{"formula": "Ti3Mo4B8C2", "sg": "Immm", "xc": "r²SCAN", "volumetric mass density [g/cm^3]": 6.67, "E_hull (compound itself excluded from the hull) [meV atom⁻¹]": 50, "E_coh [eV atom⁻¹]": 6.67, "Fermi-level density of states [per eV per atom]": 0.21}
{"formula": "F6 Ga1 Na3", "sg": "C2/m, monoclinic", "xc": "r2SCAN+U", "volumetric mass density [g/cm^3]": 3.40}
{"formula": "Hg2 La1 Lu1", "sg": "Fm-3m, cubic", "xc": "GGA-PBE", "volumetric mass density [g/cm^3]": 10.79, "E_hull (compound itself excluded from the hull) [meV atom⁻¹]": 22, "E_coh [eV atom⁻¹]": 2.65, "Fermi-level density of states [per eV per atom]": 0.93}
{"formula": "As3 Be2 Mg2", "sg": "R-3m, rhombohedral", "xc": "r²SCAN", "volumetric mass density [g/cm^3]": 4.01, "E_hull (compound itself excluded from the hull) [meV atom⁻¹]": 75, "E_coh [eV atom⁻¹]": 3.24, "Fermi-level density of states [per eV per atom]": 0.22}
{"formula": "Ga1 H1 Ra1 Si1", "sg": "P63mc, hexagonal", "xc": "r²SCAN", "volumetric mass density [g/cm^3]": 6.12, "E_hull (compound itself excluded from the hull) [meV atom⁻¹]": 42, "E_coh [eV atom⁻¹]": 3.23}
{"formula": "CsInSe2", "sg": "I-42d", "xc": "r2SCAN+rVV10", "volumetric mass density [g/cm^3]": 4.80, "E_hull (compound itself excluded from the hull) [meV atom⁻¹]": 62, "E_coh [eV atom⁻¹]": 3.30}
{"formula": "SrNiN", "sg": "P42/mmc", "xc": "r2SCAN+rVV10", "volumetric mass density [g/cm^3]": 5.42, "E_coh [eV atom⁻¹]": 4.55}
{"formula": "KHCO2", "sg": "Cmcm", "xc": "r²SCAN", "volumetric mass density [g/cm^3]": 2.04, "E_hull (compound itself excluded from the hull) [meV atom⁻¹]": 96, "E_coh [eV atom⁻¹]": 4.67}
{"formula": "LiInI", "sg": "P-1", "xc": "r²SCAN", "volumetric mass density [g/cm^3]": 4.60, "E_hull (compound itself excluded from the hull) [meV atom⁻¹]": 90, "E_coh [eV atom⁻¹]": 2.58, "Fermi-level density of states [per eV per atom]": 0.20}
{"formula": "Na1 Se9 W3", "sg": "P1, triclinic", "xc": "r2SCAN+rVV10", "volumetric mass density [g/cm^3]": 6.86, "E_hull (compound itself excluded from the hull) [meV atom⁻¹]": 70, "E_coh [eV atom⁻¹]": 4.41, "Fermi-level density of states [per eV per atom]": 0.07}
{"formula": "I12 Li2 Mn1 Zr2", "sg": "P312, trigonal", "xc": "r2SCAN+rVV10", "volumetric mass density [g/cm^3]": 5.06, "E_hull (compound itself excluded from the hull) [meV atom⁻¹]": 58, "E_coh [eV atom⁻¹]": 3.16}
{"formula": "Mg3 N1", "sg": "P63/mmc, hexagonal", "xc": "r²SCAN", "volumetric mass density [g/cm^3]": 2.10, "E_hull (compound itself excluded from the hull) [meV atom⁻¹]": 106, "E_coh [eV atom⁻¹]": 2.95, "Fermi-level density of states [per eV per atom]": 0.25}
{"formula": "Be1 Li2 P2 Rh1", "sg": "P-4m2, tetragonal", "xc": "r²SCAN", "volumetric mass density [g/cm^3]": 3.84, "E_hull (compound itself excluded from the hull) [meV atom⁻¹]": 163, "E_coh [eV atom⁻¹]": 3.81, "Fermi-level density of states [per eV per atom]": 0.43}
{"formula": "Ba1 In2 O4", "sg": "Fd-3m, cubic", "xc": "r²SCAN", "volumetric mass density [g/cm^3]": 6.36, "E_hull (compound itself excluded from the hull) [meV atom⁻¹]": 65, "E_coh [eV atom⁻¹]": 4.71}
{"formula": "In2 La1 Li1 Mg1 Ni1", "sg": "Cmcm, orthorhombic", "xc": "GGA-PBE", "volumetric mass density [g/cm^3]": 5.43, "E_hull (compound itself excluded from the hull) [meV atom⁻¹]": 85, "E_coh [eV atom⁻¹]": 3.07, "Fermi-level density of states [per eV per atom]": 0.69}
{"formula": "Ni1 P2", "sg": "Pnma, orthorhombic", "xc": "r²SCAN", "volumetric mass density [g/cm^3]": 4.49, "E_hull (compound itself excluded from the hull) [meV atom⁻¹]": 62, "E_coh [eV atom⁻¹]": 4.18, "Fermi-level density of states [per eV per atom]": 0.05, "expt.": "Ni1 P2 (C2/c): density = 4.62 g/cm³"}